First-principles data

HSE06 hybrid DFT gives In on Si's site in diamond cubic Si (Fd-3m) (charge -1) a separation between the indium atom and each of its 4 nearest silicon atoms of 2.50 angstrom and a stretching force constant between indium and each of its 4 nearest silicon atoms of 7.8 eV/Å². DFT (PBEsol) predicts that indium at the carbon position (InC) in 3C-carborundum (F-43m) (charge +2, 3 unpaired electrons) (remark: its small supercell probably lowers the symmetry; from a small supercell, whose images affect the defect strongly) has a separation between the indium atom and each of its 4 nearest silicon atoms of 2.35 angstrom and a stretching force constant between indium and each of its 4 nearest silicon atoms of 11.7 eV/Å².